First-principles data

When tetragonal ordered PbSe0.25S0.75 (space group P4/mmm) is calculated with rev-vdW-DF2 (remark: doubtful: the gap is so narrow that the bands may be inverted), the harmonic average of the effective mass of holes over crystal directions is 0.121 m0.
We ran DFT-r2SCAN on Y2HfGeO7 (space group Cm) (remark: doubtful) and found that its harmonic average of the effective mass of holes over crystal directions is 3.894 m0.
We ran PBE+D3 on trigonal Al3P2As (space group P3m1) and found that its harmonic average of the effective mass of holes over crystal directions is 0.313 m0, its Voigt–Reuss–Hill shear modulus is 45.96 GPa, its VRH-averaged elastic modulus E is 115.5 GPa, its second-order elastic constant C11 is 149.1 GPa and its second-order elastic constant C12 is 48.62 GPa.
When cubic ZrPtGe (space group F-43m) is calculated with SCAN, the harmonic average of the effective mass of holes over crystal directions is 0.360 m0, the Voigt–Reuss–Hill shear modulus is 79.18 GPa, the VRH-averaged elastic modulus E is 205.8 GPa, the second-order elastic constant C11 is 259.3 GPa and the second-order elastic constant C12 is 126.9 GPa.
We ran DFT-r2SCAN on SnSi4C5 (space group P3m1) (+2.25% shear strain between [1-100] and [11-20]) and found that its harmonic average of the effective mass of holes over crystal directions is 0.600 m0.
We ran r2SCAN+rVV10 on 2H delafossite YCuO2 (at 12 GPa) (remark: doubtful) and found that its harmonic average of the effective mass of holes over crystal directions is 4.610 m0.
We ran DFT-PBE on orthorhombic ordered Ba0.5Sr0.5FCl (space group Imma) and found that its harmonic average of the effective mass of holes over crystal directions is 1.495 m0.
We ran DFT-PBEsol on tetragonal ordered PbZr0.5Ti0.5O3 (space group P4/mmm) and found that its harmonic average of the effective mass of holes over crystal directions is 0.424 m0.
We ran DFT-PBE on rhombohedral sodium bismuth disulfide (space group R-3m) (+1.6% biaxial strain in the (0001) plane, other dimensions held) and found that its harmonic average of the effective mass of holes over crystal directions is 0.852 m0, its E_strain is 3.836 meV/atom and its mean in-plane normal stress in the tension-positive convention is 1.663 GPa.
We ran SCAN on orthorhombic BaPbHf2O6 (space group Pmm2) (remark: doubtful) and found that its harmonic average of the effective mass of holes over crystal directions is 1.612 m0.
We ran revTPSS on tetragonal ordered AlP0.5As0.5 (space group P-4m2) and found that its harmonic average of the effective mass of holes over crystal directions is 0.311 m0.
We ran DFT-r2SCAN on tetragonal Cs3TaO8 (space group I-42m) (+1.5% biaxial strain in the (110) plane) (remark: doubtful) and found that its harmonic average of the effective mass of holes over crystal directions is 4.548 m0.